Within r²SCAN, a Ga vacancy with added H near the interface of amorphous SiO2 on β-Ga2O3(-201) (β-Ga2O3, 2.5 Å from interface 1) (remark: one site in one model; not checked against measurements) is found to have a binding energy (positive if bound) relative to interstitial H 5.2 Å into the β-Ga2O3 (Fermi level at mid-gap of β-Ga2O3) of 1.73 eV and a binding energy (positive if bound) relative to interstitial H 5.2 Å into the β-Ga2O3 (Fermi level at the CBM of β-Ga2O3) of 2.22 eV.